DFT results

formula & space group & case & method & remark & result \\
\hline
α-gallium nitride & - & germanium substitutional on gallium paired with a gallium vacancy (Ge_Ga–V_Ga), in the lowest form on its migration path & DFT (PBEsol) & a rival form or path lies close; not checked against measurements & defect relaxation volume in charge state -2 at EF = E_VBM 1.3 Å³; charge-state -2 relaxation volume, Fermi level pinned to the conduction band edge -9.9 Å³ \\
the gas-phase reaction ReBr5 → ReBr4 + Br & - & - & a collision-limit estimate on r²SCAN-D4//PBE0-D3(BJ) & not checked against measurements; a ground state's spin is unsure & upper-limit estimate of log10(k∞ / s⁻¹) at T = 200 °C -6.5; upper-limit estimate of log10(k∞ / s⁻¹) at T = 300 °C -2.4; upper-limit estimate of log10(k∞ / s⁻¹) at T = 400 °C 0.4 \\
gas-phase dissociative ionization e⁻ + WO2H(OiPr) → W(O)H(OiPr)⁺ + O + 2 e⁻ & - & - & PBE0-D3(BJ)//ωB97X-D3(BJ) & not checked against measurements & 0 K thermochemical threshold energy 14.84 eV \\
wurtzite-type AlN containing 8.33 at.% substitutional arsenic on an anion basis & - & stress-free, Al48N44As4 cell & DFT (r2SCAN) & not checked against measurements & lattice parameter a 3.180 Å; lattice constant c 5.089 Å \\
amorphous Al2O3 with 7.2 OH per nm² & - & inhibitor layer of HCOOH (bound by HCOOH + OH* → CHO2* + H2O), 1.11 nm² cell, 0.9 molecules per nm² & r²SCAN+rVV10 & one patch of a glass that a learned potential made; sensitive to the site; the slab has a lower form & mean interatomic distance of the O-Al bonds to the surface 1.81 Å; mean charge of a molecule's largest adsorbed fragment from Bader analysis -0.86 e; change in the cell's dipole moment from the uninhibited surface (positive if its positive end points outward) 0.13 e Å \\
rhodium & Fm-3m & free-standing (111) slab, 1.76 nm thick,, 8 atomic layers, with 8 F atoms/nm² adsorbed in an ordered layer on the top face, 300 K, current along [10-1] & DFT (r2SCAN) & not checked against measurements; for the clean film: the relaxation wasn't fully converged; for the clean film: magnetic here, unlike the bulk, perhaps spuriously; for the clean film: its moments are unsure; for the clean film: functionals differ widely on its moments & ballistic conductance normalized to the clean-film value in the same crystallographic direction 0.879 \\
symmetric [010] tilt grain boundary on the (301) plane in rutile SnO2 & - & - & DFT (r2SCAN) & not checked against measurements & work of separation into two free surfaces 3.07 J/m^2 \\
gaseous Ga(NEt2)3 & - & name: tris(diethylamido)gallium & ωB97M-V//ωB97X-D3(BJ) & not checked against measurements & adiabatic ionisation energy 6.91 eV; adiabatic electron affinity EA_ad 0.01 eV; anion VDE 1.17 eV \\
niobium trialuminide & I4/mmm & interstitial fluorine diffusion, in the fastest direction, within the (001) plane, under 1 bar each of HF and H2, as if the solution stayed dilute and no compound formed & r²SCAN + harmonic transition-state theory & not checked against measurements; a lower path may have been missed; the barrier differs much at the rougher settings that chose the path & base-10 logarithm of the permeability in atoms per meter per second at 100 °C -15.9; base-10 logarithm of the permeability in atoms per meter per second at 400 °C -0.8; base-10 logarithm of the permeability in atoms per meter per second at 800 °C 6.2 \\
amorphous oxide with a metal composition of In:Ga:Zn = 1:1:4 & - & O atom (bonded to 1 In, 1 Ga and 2 Zn; 3.05 Å from the defect) at interstitial H (charge -1; as H on metal; nearest metals Zn at 1.7 Å, Zn at 1.7 Å, In at 2.8 Å, Ga at 3.0 Å and Zn at 3.4 Å) & LAK on r²SCAN geometries & such values missed their lab check; a learned potential made the glass; usually not the lowest form at this charge & C_Q(¹⁷O) 1.78 MHz \\
gaseous SiCl2I2⁺ & - & doublet, cation of: dichlorodiiodosilane & ωB97X-D3(BJ) & - & ZPVE 0.162 eV; smallest harmonic wavenumber 86 cm⁻¹; highest harmonic frequency 702 cm⁻¹ \\
Ba3Cd2As4 & C2/m & r2SCAN structure, axes b < c < a & LAK + Boltzmann transport with a constant mean free path & the same calculation in r2SCAN missed its lab check; without dispersion, so weakly bound layers or chains may lie too far apart; its Fermi surface is small, so slight doping could change this greatly; it has a gap, or nearly one, in some functional, so may be no metal; so anisotropic that a polycrystal's value can lie far from the mean & Hall carrier density at 295 K from the absolute value of the average Hall coefficient 0.0140 ×10²² cm⁻³; Hall mobility at 295 K divided by the mean free path in nm 6.64 cm2/V·s \\
gaseous As(O)H2 & - & name: dihydridooxoarsenic & ωB97M-V//ωB97X-D3(BJ) & spin-contaminated & O 2p contribution to the orbital from which the electron is removed in vertical ionisation 73 %; As 4p contribution to the orbital from which the electron is removed in vertical ionisation 14 %; H 1s contribution to the orbital from which the electron is removed in vertical ionisation 7 %; As 4s contribution to the orbital from which the electron is removed in vertical ionisation 5 %; r_rms of the orbital vacated on vertical ionisation 1.4 Å \\
Si3≡Si• dangling bond near the SiO2/Si(001) interface & - & 0.7 Å into the Si from interface 2, total charge +1, reaction: Si-H + H on an anion → bare Si + H2 & DFT (r2SCAN) & one path at one site in one model; the same calculation in HSE06 missed its lab check & energy of the transition state relative to the final state 0.38 eV \\
gaseous [LiCl]2 & - & name: lithium chloride dimer & ωB97M-V without VV10//ωB97X-D3(BJ) & - & permanent dipole moment (PDM) 0.04 D \\
isolated neutral Cu–W atom pair & - & lowest electronic state found & scalar-relativistic r²SCAN & - & highest occupied molecular orbital energy at a separation of 1.4 Å -4.54 eV; highest occupied molecular orbital energy at a separation of 1.5 Å -4.52 eV; highest occupied molecular orbital energy at a separation of 1.6 Å -4.53 eV; highest occupied molecular orbital energy at a separation of 1.8 Å -4.46 eV; highest occupied molecular orbital energy at a separation of 2 Å -4.37 eV; highest occupied molecular orbital energy at a separation of 2.2 Å -4.38 eV \\
bare Ru(0001) & - & WF6 adsorbed, 1.01 nm² cell & optB88-vdW//r²SCAN+rVV10 & not checked against measurements & energy change on adsorption of the intact molecule (negative if bound) -0.73 eV \\
freestanding (101)-oriented tetragonal ZrO2 (P42/nmc) thin film with a thickness of 5 cation layers & - & indexed on a 3.6 × 3.6 × 5.2 Å cell, at +1.5% biaxial strain, bare & r²SCAN+rVV10 & not checked against measurements; only metastable; rough & energy of an S = 1 state with respect to the S = 0 state 4.7 eV \\
wurtzite AlN with Sc on 41.7% of the cation sites & - & (0001) film at +1% biaxial strain, one quasi-random Al28Sc20N48 cell & r²SCAN+rVV10 & - & density 3.407 g/cm³; effective polar-mode frequency perpendicular to the c-axis 596 cm⁻¹; effective polar phonon frequency (∥ c) 439 cm⁻¹ \\
gas-phase dissociation AlH3(OH2)⁻ (in loosely held pieces) → AlH2(OH2)⁻ (as loosely held pieces) + H & - & - & ωB97M-V//ωB97X-D3(BJ) & not checked against measurements; the ion is at best metastable; a dipole-bound anion wouldn't show in this basis & energy change on dissociation at 0 K 2.68 eV \\
TiSi2 (Strukturbericht C54), (131) twin boundary, Al on Ti site & - & one solute atom per 0.73 nm², with a the shortest axis and c the longest & DFT (r2SCAN) & not checked against measurements & effect of solute on work of separation, per solute atom, Rice-Wang (positive = cohesion-enhancing, negative = embrittling), ground-state solute site on either fracture surface -1.64 eV; ΔW_sep (solute at its lowest-energy fracture-surface site) -0.36 J/m^2; solute segregation energy to the free surface of TiSi2, substitutional bulk reference, most favourable site on either fracture surface (negative favours segregation) -2.20 eV \\
indium gallium zinc oxide & R3m & iron substitutional on indium (Fe_In), ordered model, neutral, 5 unpaired electrons, 1e20 defects/cm³ & r²SCAN + T-matrix and Boltzmann transport & this method missed its lab check; leaves out scattering by the defect's spin or reorientation; the real, disordered material conducts heat much less well & average phonon-defect scattering rate at 0.5 THz due to force-constant changes only 0.0028 ns⁻¹; average phonon-defect scattering rate at 1 THz due to force-constant changes only 0.045 ns⁻¹; average phonon-defect scattering rate at 1.5 THz due to force-constant changes only 0.23 ns⁻¹; average phonon-defect scattering rate at 2 THz due to force-constant changes only 0.71 ns⁻¹; average phonon-defect scattering rate at 3 THz due to force-constant changes only 17 ns⁻¹; average phonon-defect scattering rate at 4 THz due to force-constant changes only 30 ns⁻¹ \\
amorphous Ta2O5 with 4.7 OH per nm² & - & reaction MoCl5 → MoCl4* + Cl* at a full inhibitor layer of aniline (bound by aniline + OH* → C6H6N* + H2O; 3.9 per nm²), 1.27 nm² cell, gas at 10 Pa & transition-state theory on HSE06-D3(BJ)//r²SCAN+rVV10 & not checked against measurements; from a constrained structure, not a true saddle; its electronic state is in doubt; one patch of a glass that a learned potential made; the adsorbed precursor is ionized, so this holds only at about one per cell; the constraint may raise the top; the slab has a lower form; with estimated vibrations & log10 of the rate constant from the adsorbed state in s⁻¹ at 400 °C -2.2 \\
gas-phase dissociation Se(SiMe3)Cl → Se(SiMe3) + Cl & - & - & B2GP-PLYP-D3(BJ)//ωB97X-D3(BJ) & not checked against measurements & bond dissociation energy at 0 K 2.57 eV \\